Computed values

formula; system; theory; remark; result
Co(CO)3(NO) adsorbed on Al/Co-terminated CoAl(110) precovered with 4.4 CH3 per nm²; 0.91 nm² cell; rev-vdW-DF2; the layer rearranges into a higher form than its reference, and a lower one may exist; "net QTAIM charge on the adsorbate -2.15 e; adsorption-induced work function change 1.30 eV; highest unscaled harmonic adsorbate frequency ω_max 2023 cm⁻¹"
the aqueous conversion of [MoO2(C6H4O2)(C6H5O2)(H2O)]⁻ (distorted octahedral, singlet, ligand bound by 3 phenolic O, protonated at phenolic O) to [MoO(C6H4O2)2(OH)]⁻ (octahedral, singlet, ligand bound by 4 phenolic O); "balanced by liquid water; ligand, in any protonation state: catecholate"; ωB97M-V/SMD//B3LYP-D4 with no outer waters; not checked against measurements; standard ΔG at 25 °C 12.0 kJ/mol
threefold-coordinated As atom (two Ga neighbors, one Al neighbor, one dangling bond) near the Al2O3/As-terminated GaAs(001) interface; 1.0 Å into the GaAs from interface 2, the lower As-terminated (001) face of GaAs against Al2O3, total charge 0, reaction: As-H + H2O → As-OH + H2; r²SCAN+rVV10; "one path at one site in one model; not checked against measurements"; "initial-state energy E_IS referenced to the isolated neutral passivated dangling bond and H2O(g) -0.31 eV; relative energy of the final state (zero = neutral passivated site alone + H2O gas) -0.53 eV"
bare Mo(110); "band of the rock of CH3 bonded to three Mo (mixed with the symmetric Mo-C stretch of CH3 bonded to three Mo; the lower in wavenumber of 2 such; one mode per cell) at the reacting site after the step GaMe3 → GaMe2* + Me*, 1.1 nm² cell"; r²SCAN+rVV10; the product may have lower forms; participation of the named motion in the band 64 %
V_As near the HfO2/GaAs(110) interface; 3.1 Å into the GaAs from interface 1, the upper (110) face of GaAs against HfO2, site bonded to 4 Ga; DFT-HSE06; "one site in one model; the defect moves or rebonds away from this site"; "net spin moment, q = -2 1 μ_B; d_min(Ga–Ga) across the vacancy, q = -2 2.88 Å; max. Hirshfeld spin per atom (Ga, q = -2) 0.20 μ_B"
AlN(10-10) surface with one OH on every surface Al atom and one H on every surface N atom; "etch step *Al + *NH2 + HCl(g) → *Al-Cl + NH3(g) (HCl turning NH2 into NH3; once the site has reacted with 1 HCl), computational cell spanning 0.93 nm² in the surface plane"; r²SCAN+rVV10; the surface is metastable, as it has a lower form; "highest occupied level of the slab relative to the vacuum level before reaction -7.06 eV; LUMO level of the slab before the etch step (E_vac = 0) -2.21 eV"
tetragonal rutile SnO2; Cd substituting for Sn (Cd_Sn), charge 0, spin 1, about D2h symmetry, nucleus: O with 2 Sn at 2.04 to 2.05 Å and 1 Cd at 2.15 Å, with the most spin, mean of 4 alike; r²SCAN on HSE06 geometries; in a test radical the isotropic part was over 25% off the all-electron value; "isotropic hyperfine parameter a for ¹⁷O -24.8 MHz; electron–nuclear dipolar coupling constant T for ¹⁷O (A∥ = A_iso + 2T) -20.2 MHz"
F-terminated amorphous HfO2 (6.7 F nm⁻²); "C atom (bonded to 3 H and N; one of 6 alike) of intact adsorbed HfCp(NMe2)3, surface coverage 0.84 nm⁻²"; r²SCAN ΔSCF on r²SCAN+rVV10 geometries; "its lab check passed, but had no case like this; one small patch, and a learned potential made the glass; the surface is metastable, as it has a lower form"; C 1s core ionization energy (relative to the vacuum level of the surface with no adsorbate, calibrated using one experimental peak) 291.12 eV